Within r2SCAN+rVV10//rev-vdW-DF2, the reaction ScCp3* + H* → ScCp2* + CpH* on Al/Sc-terminated Al3Sc(111) (remark: the same calculation in rev-vdW-DF2 missed its lab check; only an estimate, as no saddle converged) is found to have an activation barrier with respect to the separately adsorbed reactants of 1.87 eV.